Simulation summary

Calculations on near-interfacial V_O in an amorphous SiO<sub>2</sub>/InGaZnO<sub>4</sub> bilayer, both layers amorphous (z = 0.1 Å into amorphous SiO<sub>2</sub>, with z = 0 at interface 2) with DFT-HSE06 (remark: one site in one model; a metastable level; this method missed its lab check) yield a transition level above valence band of amorphous InGaZnO4 (+1/0) of 1.33 eV. Calculations on interstitial O near the interface of amorphous HfO2 on amorphous InGaZnO4 (4.5 Å into the amorphous InGaZnO4 from interface 2, bonded to 2 O at charge +2, bonded to 1 In + 2 Zn at charge -2) with DFT-HSE06 (remark: one site in one model; a metastable level; the glass itself may hold the carrier; the defect moves or rebonds away from this site; not converged with the cell's size; its depth differs with its charge; this method missed its lab check) yield a transition level above valence band of amorphous InGaZnO4 (-1/-2) of 1.71 eV, a transition level below conduction band of amorphous InGaZnO4 (-1/-2) of 0.91 eV, a transition level above valence band of amorphous HfO2 (-1/-2) of 1.16 eV and a transition level below conduction band of amorphous HfO2 (-1/-2) of 4.39 eV.